DFT results

rev-vdW-DF2 predicts that CH₂C(O)CHC(CH₂)O on CO-precovered Rh(111) (6.0 CO/nm²) (1.01 nm² of surface per periodic cell) (remark: this method missed its lab check on clean surfaces) has a formation energy (gas-phase references: CH₄, H₂O, H₂) of 4.81 eV and a shift in adsorption energy vs. the clean surface (positive if weaker) of 0.33 eV.
optB88-vdW//rev-vdW-DF2 gives adsorbed BOC(CH₃)(CHC(CH₃)(O)) on Ru(101̄5) (remark: the same calculation in rev-vdW-DF2 missed its lab check) an energy of formation from BH₃(g), H₂O(g), CH₄(g) and H₂(g) of 1.00 eV.